We ran r2SCAN+rVV10 on P-3m1 Ag2F(01-11) on Fm-3m HfO2(111) and found that its minimum interfacial distance is 2.05 Å and its dipole-induced potential shift at the interface is -0.476 eV.
When Cu(111) covered by PdGa(111), fit 2 is calculated with r2SCAN+rVV10, the ideal work of separation is 2.82 J m-2, the minimum interfacial distance is 2.36 Å and the work function difference (PdGa minus Cu) is -0.249 eV.
When ZrTe(11-20) covered by TiTe2(0001) is calculated with r2SCAN+rVV10, the ideal work of separation is 0.899 J m-2, the minimum interfacial distance is 3.07 Å and the work function difference (TiTe2 minus ZrTe) is 1.37 eV.
We ran r2SCAN+rVV10 with HSE06 band edges on Pm-3m HoRh(110) on C2/m Y2Si2O7(110) (remark: this method failed a lab check: a barrier's change between two metals on one substrate; 4f levels left out) and found that its Ec − EF at the interface is 1.70 eV and its EF − Ev at the interface is 4.92 eV.
We ran r2SCAN+rVV10 on Ga4AlAs5 [R3m] and found that its B0 is 76 GPa.
We ran r2SCAN+rVV10 on Si(100) covered by InPO4(011) and found that its ideal work of separation is 1.85 J m-2, its minimum interfacial distance is 1.71 Å and its dipole-induced potential shift at the interface is 0.715 eV.
When the β-(In0.25Ga0.75)2O3/β-(In0.125Ga0.875)2O3 heterojunction on a (001) β-Al0.5In0.5GaO3 substrate is calculated with a dielectric-dependent hybrid+SOC (remark: this method failed a lab check: barrier for holes), the VBO (β-(In0.25Ga0.75)2O3 − β-(In0.125Ga0.875)2O3) is 0.0364 eV.
We ran r2SCAN+rVV10 on CaO(100) covered by Ag2O(100) and found that its ideal work of separation is 1.15 J m-2, its minimum interfacial distance is 2.23 Å and its dipole-induced potential shift at the interface is 0.774 eV.